Calculated properties

formula	case	functional	remark	ruthenium 3d5/2 electron binding energy below the Fermi level after calibration against a single experimental peak [eV]	ruthenium 3d5/2 core-electron binding energy shift (ΔCEBE) from the same level in the substrate [eV]
Ru(0001) slab with H adatoms in threefold fcc sites at full monolayer coverage	surface Ru atom (bonded to 2 H and 9 Ru, and to O of the adsorbate; level with the adsorbate-free surface's top heavy atom; one of 2 alike) beside intact adsorbed O3, adsorbed at an areal density of 0.99/nm²	PBEsol ΔSCF on r2SCAN+rVV10 geometries	at best metastable, as a reacted form is lower; a bond of the surface opens	279.84	-0.15